{"formula": "Co2PtNi4", "sg": "Imm2", "case": "(100) slab, 3.8 Å film", "xc": "GGA-PBEsol", "vacuum work function [eV]": 4.7}
{"formula": "MgZn2Al2", "sg": "I4/mmm", "case": "(100) slab, 11.6 Å film", "xc": "r²SCAN", "vacuum work function [eV]": 4.4}
{"formula": "PdPb2", "sg": "I4/mcm", "case": "(100) surface, 6.9 Å film", "xc": "HSE", "remark": "doubtful", "vacuum work function [eV]": 3.5}
{"formula": "RhPt5", "case": "(100) thin film, about 10 Å thick, with Ni for the outermost Pt", "xc": "r²SCAN", "remark": "doubtful", "vacuum work function [eV]": 4.6}
{"formula": "TaNb2C2", "sg": "R-3m", "case": "(11-20) slab, 4.7 Å film", "xc": "HSEsol+SOC", "vacuum work function [eV]": 3.6}
{"formula": "LaAgCu", "sg": "C2/m", "case": "(110) slab, 7.7 Å film", "xc": "r²SCAN", "vacuum work function [eV]": 2.3}
{"formula": "Au3Sn4", "case": "(100) thin film, about 8 Å thick (on the ordered crystal's own axes), with In for the outermost Sn", "xc": "GGA-PBEsol", "vacuum work function [eV]": 4.2}
{"formula": "Ti2ZnAl3", "sg": "P6_3/mmc", "case": "(10-10) slab, 4.4 Å film", "xc": "r2SCAN+rVV10", "vacuum work function [eV]": 4.2}
{"formula": "PbS", "sg": "P63/mmc", "case": "(11-20) surface, 6.1 Å film", "lab value": "PbS (Fm-3m): work function = 4.8 eV", "xc": "LDA", "vacuum work function [eV]": 4.5}
{"formula": "Ir4Rh4Ni", "sg": "I4/mmm", "case": "(110) slab, 11.3 Å film", "xc": "LDA", "vacuum work function [eV]": 5.3}
{"formula": "Ag3Cu", "sg": "R-3m", "case": "(11-20) surface, 5.6 Å film", "xc": "vdW-DF-cx", "vacuum work function [eV]": 4.0}
{"formula": "Co3Si", "case": "(100) thin film, about 8 Å thick, with Ni for the outermost Co", "xc": "HSE", "remark": "doubtful", "vacuum work function [eV]": 4.5}
{"formula": "Mg4PdZn2", "case": "(0001) thin film, about 7 Å thick (on the ordered crystal's own axes), with In for the outermost Mg", "xc": "optB88-vdW", "vacuum work function [eV]": 4.6}
{"formula": "LaInO", "sg": "P4/nmm", "case": "(100) surface, 6.1 Å film", "xc": "HSE", "remark": "doubtful", "vacuum work function [eV]": 2.8}
{"formula": "Au5Ag", "sg": "P-62m", "case": "(10-10) surface, 4.3 Å film", "xc": "HSE", "remark": "doubtful", "vacuum work function [eV]": 5.2}
{"formula": "Hf2Ti2SnS10", "case": "As incorporated on the S sublattice (As_S) (next to 1 Sn and 2 Ti) in a sheet, 1 in 30", "xc": "GGA-PBEsol", "remark": "doubtful", "vacuum work function [eV]": 6.0}